Computed values

* Hf5Pd25Te8 (I4/m, #87): r2SCAN magnetic moment 0.00 Bohr magnetons per atom